TiN(100)-supported Mg_5 cluster (bare support), lowest heaped or upright form by r2SCAN+rVV10 => shortest Mg-Mg bond length in the cluster 2.94 Å, minimum distance to surface N atoms 2.16 Å, total Hirshfeld spin moment of the cluster 0.0 Bohr magnetons, cluster–support adhesion energy, E_adh (gas-phase cluster fixed in the adsorbed geometry as reference, positive for binding) 5.12 eV